MgHg2Te3 (space group Cc), (010) surface, ending in MgHgTe2 over MgHgTe2, from the bulk band edges
functional: HSE06 hybrid DFT
E_vac − E_VBM: 5.64 eV